r²SCAN gives a 2D sheet of PbO an ionization potential (IP) of 5.0 eV.

PBEsol+D3(BJ) predicts that a 2D sheet of CuInS2 has an ionization potential (IP) of 5.6 eV.

LDA predicts that a 2D sheet of HfZrN2I2 (remark: doubtful) has an ionization potential (IP) of 5.1 eV.

HSE06 predicts that a 2D sheet of As (+2% in-plane uniaxial strain perpendicular to the shortest lattice vector) has an ionization potential (IP) of 4.4 eV.

HSE06@PBE predicts that a 2D sheet of As2Se3 (biaxial in-plane strain ε = +2.4%) has an ionization potential (IP) of 5.8 eV.

PBE0@PBE gives a 2D sheet of InGaO2 (remark: doubtful) an ionization potential (IP) of 7.2 eV.

LAK gives a 2D sheet of SnGePCl (biaxial in-plane strain ε = +2.25%) an ionization potential (IP) of 5.7 eV.

HSE06 gives a sheet of WSSe (remark: doubtful) an ionization potential (IP) of 6.2 eV.

PBEsol predicts that a sheet of WMoSe4 has an ionization potential (IP) of 5.2 eV.

optB88-vdW gives a 2D sheet of BiI3 an ionization potential (IP) of 6.8 eV.

LAK predicts that a 2D sheet of GeSb2Te4 (remark: doubtful) has an ionization potential (IP) of 5.0 eV.

PBE gives a 2D sheet of MnCl2 an ionization potential (IP) of 6.4 eV.

LDA predicts that a 2D sheet of PbSe (remark: doubtful) has an ionization potential (IP) of 5.1 eV.

PBEsol predicts that a sheet of In2GaSe3 has an ionization potential (IP) of 5.9 eV.

rVV10 gives a 2D sheet of GeSb2Se2Te2 (-1.5% uniaxial strain along the shortest lattice vector) (remark: doubtful) an ionization potential (IP) of 5.9 eV.

PBE+D3 gives a 2D sheet of AsSbSe2Te an ionization potential (IP) of 5.2 eV.

PBEsol predicts that a 2D sheet of Ge2SSe (biaxial in-plane strain ε = +2%) has an ionization potential (IP) of 4.7 eV.

r²SCAN gives a 2D sheet of SnSiSSe3 (remark: doubtful) an ionization potential (IP) of 6.2 eV.

PBE predicts that a sheet of WSeTe (+1.5% biaxial strain in its plane) (remark: doubtful) has an ionization potential (IP) of 4.6 eV.

PBE predicts that a 2D sheet of GaSe (biaxial in-plane strain ε = -1.2%) has an ionization potential (IP) of 5.9 eV.

r²SCAN predicts that a 2D sheet of AuCuO4F2 has an ionization potential (IP) of 7.3 eV.

PW91 gives a sheet of Sb2S3 (+2% biaxial strain in its plane) an ionization potential (IP) of 6.2 eV.

HSE06 gives a 2D sheet of AsI3 an ionization potential (IP) of 6.8 eV.

rSCAN gives a sheet of V2MoO8 (+0.5% uniaxial strain along a shortest lattice vector) (remark: doubtful) an ionization potential (IP) of 8.8 eV.